Calculated properties

GaN [P63/mmc]; HSE06@PBE; theoretical band gap 2.5 eV; vs experiment: GaN (P63mc): band gap 3.44 eV (direct)
VRuSi [F-43m]; SevenNet-l3i5 (machine-learned potential); volume 15 Å³/atom